Computed values

The reaction Ru(EtCp)2 → C14H17Ru* + H* (by C-H scission; Ru(EtCp)2 = bis(ethylcyclopentadienyl)ruthenium) at a full inhibitor layer of FC6H4NH2 (bound by FC6H4NH2 → C6H5NF* + ½ H2; 2.5 per nm²) on bare Ru(0001) slab (1.57 nm² of surface per supercell) was studied in r2SCAN+rVV10, where its Bader charge of the reacting C atom at the transition state equals -0.18 e and its Bader charge of the reacting H atom at the transition state equals -0.07 e.
The reaction HfCp(OMe)3 → C8H13HfO3* + H* (by C-H scission; HfCp(OMe)3 = (cyclopentadienyl)trimethoxohafnium) at a full inhibitor layer of butanethiol (bound by BuSH → C4H9S* + ½ H2; 6.1 per nm²), less one molecule per cell, on bare W(110) slab (1.48 nm² of surface per supercell) was studied in r2SCAN+rVV10 (remark: an unconfirmed saddle; the inhibitors move aside, over an unknown barrier; the reference layer relaxed to a lower form), where its Bader charge of the reacting C atom at the transition state equals -0.47 e and its Bader charge of the reacting H atom at the transition state equals -0.06 e.
The reaction [C4H6O2]H* + RuO4 → [C4H6O2]ORuO2(OH)* at a full inhibitor layer of butanoic acid (bound by nPrCOOH → C4H7O2* + ½ H2; 5.6 per nm²) on clean TiN (100) facet (1.78 nm² of surface per supercell) was studied in r2SCAN+rVV10 (remark: an unconfirmed saddle), where its Bader charge of the reacting C atom at the transition state equals 0.00 e and its Bader charge of the reacting H atom at the transition state equals 0.55 e.
Within r2SCAN+rVV10, the reaction Ru(dmpd)2 → C14H21Ru* + H* (by C-H scission; Ru(dmpd)2 = bis(2,4-dimethylpentadienyl)ruthenium) on bare Pt(111) slab (1.07 nm² of surface per supercell) (remark: its electronic state is in doubt) is found to have a Bader charge of the reacting C atom at the transition state of -0.17 e and a Bader charge of the reacting H atom at the transition state of 0.05 e.